Task: estimate the PBE+D3(BJ) result for an I-for-Se substitution (site 7 of 7) in ordered W$_{0.5}$Mo$_{0.5}$S$_{0.25}$Se$_{1.75}$ (space group #8) (1/14 substitution).
Answer: unit cell dimension a 26.36 angstrom, cell parameter along the b axis 3.269 angstrom, unit-cell parameter c 5.660 angstrom, doped-site bond distance d$_{avg}$, averaged over the 3 nearest neighbours 2.759 angstrom and atomic volume change ΔΩ/Ω$_{0}$ 1.610 %

Q: What does HSE06@PBE give for BaTaSbO$_{6}$(11$\bar{2}$0) surface (space group #149) (film thickness 5.4 Å)?
A: The calculated E$_{gap}$ is 4.41 eV.

Q: What does LDA give for a (11$\bar{2}$0)-oriented surface of tantalum monophosphide (TaP) (space group #187) (film thickness 11.6 Å)?
A: The density of states within about 0.2 eV of the Fermi energy is 0.485 states/eV per atom.

Task: estimate the PET-OMat-S (machine-learned potential) result for GaPSe$_{4}$(1 0 0) surface (space group #82) (film thickness 12.0 Å).
Answer: surface energy σ 0.25 J/m^2